{"formula": "tetragonal barium manganese bromide (BaMnBr4)", "sg": "I4_1/amd, No. 141", "xc": "HSE06", "size of the largest magnetic moment inside any manganese atomic sphere [μ_B]": 4.42}
{"formula": "orthorhombic SrY2AgAu2In3", "sg": "Amm2, No. 38", "xc": "r2SCAN", "ρλ product along the least favorable axis [×10⁻¹⁶ Ω m²]": 38.7}
{"formula": "trigonal bismuth magnesium plutonium oxide (BiMgPuO6)", "sg": "P-31c, No. 163", "xc": "r2SCAN", "ΔEf [eV atom⁻¹]": -2.2}
{"formula": "monoclinic sodium lithium zinc bromide (NaLiZn2Br6)", "sg": "C2/c, No. 15", "xc": "HSE06", "calculated band gap [eV]": 4.5}